crystal & system & functional & remark & transition-state energy relative to the adsorbed state [eV] & relative energy of the transition state (zero = separated reactants) [eV] & reverse barrier from the adsorbed products [eV] \\
\hline
α-cristobalite SiO2(101) with 4.9 single silanols per nm² & reaction O-Ni(iPr-amd)* + N2H4 → O-Ni(NHNH2)* + HiPr-amd (co-reactant's ligand exchange; following O-H* + Ni(iPr-amd)2 → O-Ni(iPr-amd)* + HiPr-amd; the grafted Ni is bonded to one O and one OH of the surface; iPr-amd = N,N'-diisopropylacetamidinato), 1.63 nm² cell & r2SCAN+rVV10 & this method missed its lab check on barriers; a higher saddle may lie on the way; a spin crossing wasn't calculated; the reference surface isn't in its lowest form; the reference surface relaxed to a lower form; the surface rearranged as it relaxed & 0.95 & -0.42 & 0.17 \\